## Si(001)–Si3N4 interface, N atom (bonded to 3 Si at 1.76 to 1.80 Å; 0.4 Å into the Si from the interface) in a stack
HSE06 hybrid DFT results
remark: one small model of the interface
intrinsic-atomic-orbital (IAO) charge of N (ground state): -1.06 e

## GaN capped with Si3N4 on its polar surfaces, N atom (bonded to 2 Si at 1.77 to 1.80 Å and 1 Ga at 1.99 Å; 2.7 Å from the defect's centre; 1.3 Å into the amorphous Si3N4 from the interface at the Ga face (0001) of GaN) at an N vacancy (charge +1; 1.5 Å into the amorphous Si3N4 from the interface at the Ga face (0001) of GaN) in a stack
HSE06 hybrid DFT results
remark: one small model of the interface; a bond of the stack has broken
intrinsic-atomic-orbital (IAO) charge of N (ground state): -1.03 e

## SiO2 on the Si3N4 substrate, N atom (bonded to 1 H at 1.01 Å and 2 Si at 1.71 to 1.74 Å; 2.9 Å into the amorphous Si3N4 from the interface) in a stack
HSE06 hybrid DFT results
remark: one small model of the interface
intrinsic-atomic-orbital (IAO) charge of N (ground state): -1.03 e

## Al0.25Ga0.75N capped with Si3N4 on its polar surfaces, N atom (bonded to 1 Al at 1.81 Å and 2 Ga at 1.85 Å; 3.7 Å from the defect's centre; 1.0 Å into the Al0.25Ga0.75N from the interface at the N face (000-1) of Al0.25Ga0.75N) at an N vacancy (charge -1; 2.3 Å into the amorphous Si3N4 from the interface at the N face (000-1) of Al0.25Ga0.75N) in a stack
HSE06 hybrid DFT results
remark: one small model of the interface; includes a wider rearrangement of the stack; a bond of the stack has broken
intrinsic-atomic-orbital (IAO) charge of N (ground state): -1.00 e